DFT results

C_Si with additional H in the near-interface region of SiO<sub>2</sub>/4H-SiC(11-20), interface 1, depth 0.9 Å on the 4H-SiC side; r2SCAN (remark: one site in one model; not checked against measurements); binding energy with respect to atomic H (positive = exothermic binding), q = +1 → +1: 4.27 eV; binding energy with respect to atomic H (positive = exothermic binding), q = -1 → -1: 3.77 eV; binding energy relative to an isolated H atom (positive if bound) with the Fermi level at the 4H-SiC valence band maximum: 3.77 eV; H binding energy relative to the gas-phase atom (positive when bound, E<sub>F</sub> midway between the VBM and CBM of 4H-SiC): 2.59 eV; H binding energy relative to the gas-phase atom (positive when bound, electron chemical potential at the 4H-SiC CBM): 3.77 eV